DFT results

At the PBEsol level, Cd2AsCl [R3m] (+2.4% biaxial strain in the (0001) plane, other dimensions held) shows a mean nearest-neighbor separation of 2.628 Å, a shortest Cl–X distance (X in the first shell) of 2.822 Å and a longest Cl bond length in the first coordination shell of 3.026 Å. According to PBE, a nanosheet of MoS3 (molybdenum trisulphide) has a mean nearest-neighbor separation of 2.194 Å, an out-of-plane distance between the outermost atoms of 7.016 Å, a lattice parameter a of 4.434 Å and an average distance from the S site to its first coordination shell of 2.272 Å. At the r²SCAN level, Ta4WMo3N8 [C2/m] (+2.25% biaxial strain in the (010) plane, other dimensions held) shows a mean nearest-neighbor separation of 2.227 Å, a shortest Mo–X distance (X in the first shell) of 2.239 Å and a longest Mo bond length in the first coordination shell of 2.263 Å. At the rVV10 level, GeBiSbTe4 [R-3m] (+2% uniaxial strain along [1-100], other dimensions held) shows a mean nearest-neighbor separation of 3.078 Å, a shortest Te–X distance (X in the first shell) of 3.062 Å and a longest Te bond length in the first coordination shell of 3.341 Å. According to PBEsol, MnPd2 [Pnma] (+2% biaxial strain in the (001) plane, other dimensions held) has a mean nearest-neighbor separation of 2.660 Å, a shortest Mn–X distance (X in the first shell) of 2.660 Å and a longest Mn bond length in the first coordination shell of 2.919 Å. At the r²SCAN level, HfWC2 [R-3m] (+2.4% biaxial strain in the (11-20) plane, other dimensions held) shows a mean nearest-neighbor separation of 2.249 Å, a shortest W–X distance (X in the first shell) of 2.229 Å and a longest W bond length in the first coordination shell of 2.259 Å. According to PBEsol, Ag2In2GeS6 [Cc] (+1.12% shear strain between [010] and [001]) has a mean nearest-neighbor separation of 2.367 Å, a shortest Ge–X distance (X in the first shell) of 2.203 Å and a longest Ge bond length in the first coordination shell of 2.221 Å. At the PBEsol level, a sheet of Hf2TiS6 (-0.75% biaxial strain in its plane) shows a mean nearest-neighbor separation of 2.462 Å, an out-of-plane distance between the outermost atoms of 2.978 Å, a shortest Ti–X distance (X in the first shell) of 2.417 Å and a longest Ti bond length in the first coordination shell of 2.435 Å. According to PBE, CrN (chromium mononitride) [I4/mmm] (-2.4% uniaxial strain along [110], other dimensions held) has a mean nearest-neighbor separation of 2.023 Å, a shortest Cr–X distance (X in the first shell) of 2.023 Å and a longest Cr bond length in the first coordination shell of 2.073 Å. At the PBEsol level, cubic boron monophosphide (+2.4% biaxial strain in the (110) plane, other dimensions held) shows a mean nearest-neighbor separation of 1.978 Å, a shortest B–X distance (X in the first shell) of 1.978 Å and a longest B bond length in the first coordination shell of 2.000 Å. According to rev-vdW-DF2, WMoSeTe3 [P3m1] (+1.5% shear strain between [11-20] and [1-100]) has a mean nearest-neighbor separation of 2.669 Å, a shortest Mo–X distance (X in the first shell) of 2.714 Å and a longest Mo bond length in the first coordination shell of 2.727 Å. According to PBEsol, MnTe (manganese(II) telluride) [Cmc2_1] (+1.5% uniaxial strain along [010], other dimensions held) has a mean nearest-neighbor separation of 2.669 Å, a shortest Te–X distance (X in the first shell) of 2.669 Å and a longest Te bond length in the first coordination shell of 2.678 Å. At the r²SCAN+D3(BJ) level, GaTe (gallium(II) telluride) [R3m] (on the lattice of GaSe) shows a mean nearest-neighbor separation of 2.451 Å and an average nearest-neighbor distance at the 3-coordinate Te site of 2.557 Å. According to LDA, K2Se [Fm-3m] (on the lattice of K2S) has a mean nearest-neighbor separation of 3.118 Å and an average nearest-neighbor distance at the 8-coordinate Se site of 3.118 Å. According to PBE, IrCo [R-3m] (-2.25% biaxial strain in the (0001) plane, other dimensions held) (remark: not the ground state) has a mean nearest-neighbor separation of 2.585 Å, a shortest Co–X distance (X in the first shell) of 2.585 Å and a longest Co bond length in the first coordination shell of 2.604 Å. At the PBE+D3(BJ) level, BaSrO20 [P422] (+2% uniaxial strain along [110], other dimensions held) shows a mean nearest-neighbor separation of 1.401 Å, a shortest O–X distance (X in the first shell) of 1.233 Å and a longest O bond length in the first coordination shell of 1.278 Å.